First-principles data

* Sr2AtO6H (P1, No. 1): r2SCAN + spin-orbit coupling spin-splitting energy ΔE (VB) 6 meV, linear-in-k valence-band spin-splitting parameter 0.06 eV Å, spin splitting Δ_CB 0.00 meV, SOC-induced spin-splitting parameter α (conduction band) 0.06 eV Å